1. MnP-type WP (space group Pnma), neutral W vacancy, 32-atom cell, P-rich: PBE defect formation energy 0.19 eV
2. RbLaAu4O8 (space group I-4), neutral interstitial Au, 28-atom host supercell, chemical potentials taken from the elemental phases: LDA (remark: doubtful: it includes the strain energy of another functional's geometry) defect formation energy 3.86 eV